Computed values

Crystal & Symmetry & System & Method & Remark & Result & experiment \\
\hline
MoW3S7Se & P3m1 & - & LDA & doubtful: it includes the strain energy of another functional's geometry & formation energy from the elements -1.04 eV/atom & - \\
Ta$_2$N (ditantalum nitride) & P$\bar{3}$1m, no. 162 & +1.5% biaxial strain in the (0001) plane & rSCAN & - & calculated VBM–CBM gap 0.00 eV & unstrained Ta2N (phase not stated): band gap 0 eV (metallic, no gap) \\